First-principles data

As₆Ca₃ScZr₂ (No. 12) by r2SCAN -> mean ε2 over 800–2500 nm (interband only, no Drude term) 12
LaY2AlC (P4/mmm) by r2SCAN -> solar absorptance of an opaque sample 51 %, luminous transmittance of a 10 nm thick film 24 %, width of the energy range where the principal components of Re ε differ in sign 0.00 eV, mean ε2 over 800–2500 nm (interband only, no Drude term) 19
BaSr2OsO6(O2) (P2/m) by r2SCAN -> formation energy relative to the convex hull 9 meV/atom, atomisation energy per atom 5.14 eV per atom, ρ 6.32 g/cm³, formation enthalpy with spin-orbit coupling -2.098 eV per atom
CuPdZn₃ (No. 62) by r2SCAN -> R(450 nm) 48 %, R(550 nm) 64 %, R(633 nm) 83 %, R(650 nm) 85 %
KUCl4 (C2/c) by HSE06 -> magnitude of the largest U magnetic moment within atomic spheres 2.59 μB
CaO₃Te (No. 62) by r2SCAN -> electron DOS mass m_de 4.9 m₀, N_c at 300 K 2.8e+20 per cm³, energy separation to the next conduction band 0.00 eV, m_h 1.5 m₀, density of states effective mass of holes 2.1 m₀, effective valence band density of states (300 K) 7.8e+19 per cm³
Mg6CuGa (I4/mmm) by r2SCAN -> V/N 19.7 Å³ per atom
BaBi₂Sn₄ (No. 12) by r²SCAN+rVV10 -> unscreened Drude plasma energy 4.86 eV, minimum unscreened plasma energy over polarizations 4.66 eV, lowest-energy plasmon 12.34 eV, −ε′/ε″ (633 nm) 0.52, solar absorptance of an opaque sample 29 %, luminous transmittance of a 10 nm thick film 15 %
In3Ga4Ge2 (P-62m) by r2SCAN -> unscreened Drude plasma energy 6.47 eV, minimum unscreened plasma energy over polarizations 6.22 eV, lowest-energy plasmon 13.07 eV, −ε′/ε″ (633 nm) 1.1, solar absorptance of an opaque sample 18 %, luminous transmittance of a 10 nm thick film 8 %
As₂PtY₂ (No. 186) by r2SCAN -> density of states at the Fermi energy including spin-orbit interaction 0.14 per eV per atom
Cu₃MnNi₄ (No. 13) by r2SCAN -> V_zz at the Mn nucleus 0.77 ×10²¹ V/m², EFG asymmetry (Mn) 0.15, absolute value of eQV_zz/h at the manganese nucleus 6.17 MHz, highest Mn NQR frequency 1.84 MHz
brannerite-type O₆ThTi₂ by r2SCAN -> elastic constant C46 19.9 GPa